First-principles data

Crystal  Case  Theory  Remark  Hirshfeld moment of Zr [μB]  Net spin moment [μB]
single Zr atom on freestanding pristine monolayer 1T-ZrS₂  transition state for permeation through the layer  r²SCAN+rVV10  the spin state depends on the k-mesh  0.11  2